First-principles data

orthorhombic sodium chloride NaCl3 in Pnma by r²SCAN (remark: has imaginary modes; without LO-TO splitting) → ω_max(Γ) 369 1/cm